First-principles data

Compound; System; Theory; Remark; Result
gaseous ZrCl(OH)2⁺; singlet, cation of: chlorodihydroxozirconium; ωB97X-D3(BJ); -; "Hirshfeld charge on the Zr atom 1.23 e; Hirshfeld charge on the Cl atom -0.08 e; Hirshfeld charge on each hydroxo ligand -0.07 e"
SiI3OCH(CH3)2 adsorbed on the TiSi2 (131) facet terminated by silicon and titanium (C54 structure, a axis shortest, c axis longest); -; optB88-vdW//rev-vdW-DF2; "the same calculation in rev-vdW-DF2 missed its lab check; an adsorbate has partly split; some starts fell apart, so it may be short-lived"; "adsorption energy (negative if bound) -2.98 eV; formation energy (against CH4(g), H2O(g), SiH4(g), HI(g) and H2(g)) -3.96 eV"
loss of one O atom from adsorbed CCO to the Ni(111) surface, leaving C2* and O*; -; harmonic transition-state theory on RPBE//rev-vdW-DF2; -; "log10 of the forward rate constant in s⁻¹ (200 °C) -16.7; log10 of the forward rate constant in s⁻¹ (300 °C) -11.7; log10 of the forward rate constant in s⁻¹ (400 °C) -8.2; log10 of the backward rate constant in s⁻¹ (300 °C, per site at unit coverages) -2.1"
bare (110) face of molybdenum; full inhibitor layer of (dimethylamino)dimethyl(octyl)silane (bound by SiMe2(nOct)(NMe2) → SiC12H28N* + ½ H2), 1.54 nm² surface unit cell, packing density 2.6 molecules/nm²; optB88-vdW//r2SCAN+rVV10; r2SCAN+rVV10 missed its lab check on layers' densities and losses; "mean reaction energy per molecule -1.50 eV; reaction energy of putting back the most weakly held molecule -0.96 eV"
Si(001) with an overlayer of SiO2 (model 2); "Si atom (bonded to 1 H at 1.49 Å, 1 O at 1.63 Å and 2 Si at 2.29 to 2.32 Å; bonded to the added H; 2.3 Å into the Si from the interface) at an O vacancy with added H (charge 0; spin moment 1 μB; 1.1 Å into the Si from the interface) in a stack"; PBEsol ΔSCF on HSE06 geometries; "atoms' shifts narrowly missed their lab check; one small model of the interface; the passivant doesn't stay bonded at the defect; the frozen core made Si's shifts 12% too large in test molecules"; "initial-state part of the Si 2p shift (relative to the same atom without the defect) -0.63 eV; final-state (screening) part of the Si 2p shift (relative to the same atom without the defect) 0.32 eV"
isolated system of one neutral helium atom and one neutral thallium atom; lowest state found, E(AB) − E(A) − E(B); scalar-relativistic LDA; "not checked against measurements; lacks spin-orbit coupling, which matters here"; "interaction energy (2 Å apart) 0.442 eV; interaction energy (2.2 Å apart) 0.153 eV; interaction energy (2.4 Å apart) 0.025 eV; interaction energy (2.6 Å apart) -0.025 eV; interaction energy (2.8 Å apart) -0.039 eV"
extrinsic stacking fault on (1 1 1) with displacement vector 1/6[1 1 -2] on each of two planes in fcc Au; -; r²SCAN; -; radius of the largest interstitial hole, to the nearest nucleus 2.07 Å
bare Ru(0001) versus methylated amorphous SiO2 (SiOCH model) with 2.8 Si-CH3 per nm² and 1.4 OH per nm²; "initial uptake of bis(ethylcyclopentadienyl)ruthenium after the inhibitor bis(dimethylamino)dimethylsilane (100 Pa; a layer with a one-molecule gap in each cell wherever it stays, which leaves SiOCH with none), P_prec = 10 Pa"; transition-state theory on rev-vdW-DF2//r2SCAN+rVV10 (no better than guessing on published processes); "this method missed its lab check on sticking probabilities; first steps on ideal surfaces, not a film's selectivity; one patch of a glass that a learned potential made; the limits are for a further step that takes 1 s or no time; the slab may have a lower form; this approach missed its lab check on selectivity; uptake on Ru(0001) may be too high; uptake on SiOCH may be too high"; "lower limit of log10 of the uptake rate on Ru(0001) over that on SiOCH (150 °C) 19.1; upper limit of log10 of the uptake rate on Ru(0001) over that on SiOCH (150 °C) 22.0"
amorphous Si3N4 with 4.3 NH2 and 4.3 NH per 100 Å² of surface; reaction Ru(dmbd)(CO)3 → Ru(dmbd)(CO)2* + CO (Ru(dmbd)(CO)3 = tricarbonyl(2,3-dimethylbutadiene)ruthenium), 1.16 nm² supercell, gas pressure 10 Pa; transition-state theory on HSE06-D3(BJ)//r2SCAN+rVV10; "r2SCAN+rVV10 missed its lab check on sticking probabilities; its edge-sharing tetrahedra may be unusually reactive; one patch of a glass that a learned potential made; the slab has a lower form"; "Arrhenius activation energy of the reaction from the adsorbed state (250 °C) 1.89 eV; log10 of the rate constant of the reaction from the adsorbed state in s⁻¹ (250 °C) -4.6; log10 of the reverse rate constant in s⁻¹ (250 °C) 1.9; log10 of the reaction probability per collision (250 °C) -15.0"
SnO⁺ + H dissociation channel of the isolated, rearranged Sn(O)H⁺ ion; -; ωB97M-V//ωB97X-D3(BJ); not checked against measurements; dissociation energy at 0 K 5.62 eV
Pca2₁ HfO2 with 9.38% Si on the cation sites; cell and ions relaxed to zero stress, single Hf29Si3O64 SQS cell, single-domain state, 1 along the long axis, 3 along P measured from the fluorite phase; LDA; "not checked against measurements; uncertain, as one strain is very soft"; "piezoelectric constant d33 -7.4 pm/V; piezoelectric constant d31 -6.1 pm/V; piezoelectric constant d32 -0.2 pm/V; piezoelectric constant d15 -36.2 pm/V; piezoelectric constant d24 22.1 pm/V"
Mg-Hf co-doped wurtzite Al0.75Sc0.25N with 4.17% Mg and 4.17% Hf on the cation sites; fully relaxed, single Al32Sc12Hf2Mg2N48 SQS; r2SCAN+rVV10; -; "mean Born effective charge of Al (perpendicular to c) 2.62 e; mean Born effective charge of Al (along c) 2.75 e; mean Born effective charge of Hf (perpendicular to c) 3.60 e; mean Born effective charge of Hf (along c) 4.02 e; mean Born effective charge of Sc (perpendicular to c) 3.00 e; mean Born effective charge of Sc (along c) 3.27 e"